Simulation summary

When the (100) surface of Fe2TlS2 (I4/mmm) (7.3 Å film) is calculated with DFT (PBEsol), the density of states within about 0.2 eV of the Fermi energy is 0.609 states/eV per atom.
When cubic Hf6Al2N (Fm-3m, No. 225) is calculated with TM, the density of states within about 0.2 eV of the Fermi energy is 0.917 states/eV per atom.